Calculated properties

When C14H18N2S6 (No. 2) is calculated with r2SCAN+rVV10, the S 3p electron count per atom (filled states) is 4.0 and the mean energy of the filled sulfur 3p states measured from the valence band edge is -2.52 eV.